Compound, Symmetry, System, Theory, Computed energy gap [eV]
La2MgO6Si, "R-3, No. 148", -, r2SCAN, 4.45
GeN8Si3Zn4, "P1, No. 1", -, HSE06, 4.60
GeC, P-6m2, -2% biaxial strain in the (0001) plane, TM, 0.32
strontium thallium phosphide SrTl2P2, "C2/m, No. 12", -, LDA, 0.00
As2Ga3InSb2, "Pmm2, No. 25", -, HSE06, 0.37
rubidium tellurite, "P321, No. 150", +1.5% biaxial strain in the (0001) plane, HISS, 5.32
As2Cs2Ga2O, "C2/m, No. 12", -, r2SCAN, 1.32
CuVO3, Cm, -, HSE06, 1.97
scandium indium gallium nitride Sc2In2GaN5, "R3m, No. 160", -, PBEsol, 1.69
sodium bismuth hafnium oxide NaBiHf2O6, "R3, No. 146", -, r²SCAN+D3(BJ)-ATM, 3.68
strontium tin sulfide SrSnS2, "P2_1/m, No. 11", -, HSE06, 0.89
La3Zn2Ga, P4/mmm, -0.75% biaxial strain in the (100) plane, HSE06, 0.00
BaSrAg2S2Se, Cm, at 2 GPa, HSE12, 2.20
LaRhNiGa2 intermetallic, "I-4m2, No. 119", -, PBEsol, 0.00
ordered HgS0.75Te0.25, "Amm2, No. 38", -, LDA, 0.00
YZrIr2Al intermetallic, "I-4m2, No. 119", +1.2% uniaxial strain along [001], HSEsol+SOC, 0.00